Computed values

* a free-standing (101) film of 5 cation layers cut from tetragonal (P42/nmc) ZrO2, indexed on a 3.6 × 3.6 × 5.2 Å cell, with 2 × (O replaced by 2 F) on each face per 45 Å² cell: one-shot HSE06 on r²SCAN+rVV10 orbitals and geometries (remark: this method missed its lab check; the k-mesh can miss a band edge) ionisation energy (from the bulk band edge, mean of both faces) 9.82 eV
* unsupported (110) nanosheet comprising 3 cationic layers of m-Hf₀.₅Zr₀.₅O₂ (P21/c), plane-by-plane Hf/Zr ordering, uncovered surfaces: HSE06 on r²SCAN+rVV10 geometries (remark: this method missed its lab check; it may have no barrier to the lower form; only metastable; the k-mesh can miss a band edge) ionisation energy (from the bulk band edge, face with the higher vacuum level) 6.64 eV, ionisation energy (from the bulk band edge, face with the lower vacuum level) 6.58 eV
* unsupported (001) nanosheet comprising 6 cationic layers of m-HfO₂ (P21/c), with 1 NH in place of 1 O per face in a 26 Å² surface unit cell: one-shot HSE06 on r²SCAN+rVV10 orbitals and geometries (remark: this method missed its lab check; sensitive to the arrangement of H; the k-mesh can miss a band edge) ionisation energy (from the bulk band edge, mean of both faces) 7.50 eV